Computed values

1. Na2CrF5 in C2/c: PBE+U lattice constant a 11.67 Å, lattice constant b 5.532 Å, lattice constant c 7.450 Å, β of the conventional cell 112.7 °
2. D022 niobium trialuminide, under +2.25% shear between [110] and [001]: DFT (PBEsol) mean distance to the nearest neighbour 2.700 Å, shortest distance from Al to its first shell of neighbours 2.696 Å, longest distance from Al to its first shell of neighbours 2.896 Å
3. Zr5Fe4As4 in R3m: DFT (PBE) largest spin moment on one atom 0.010 μB
4. GaTe (gallium telluride), freestanding sheet, in the GaSe lattice: DFT (PBE) ionization energy 4.46 eV
5. 2H-gallium antimonide: DFT (LDA) bulk modulus 56 GPa; vs experimental value: GaSb (F-43m): bulk modulus 56.5 GPa
6. TiSn3S7Se in #156, uniaxial strain ε = -3% along [11-20]: hybrid DFT (HSE06) calculated band gap 0.56 eV
7. ordered InAs0.25Sb0.75 in #115, under 3 GPa: hybrid DFT (HSE06) calculated smallest direct gap 0.152 eV
8. zinc-blende cadmium telluride: WC+SOC calculated smallest direct gap 0.246 eV; vs experimental value: band gap 1.5 eV (zinc blende)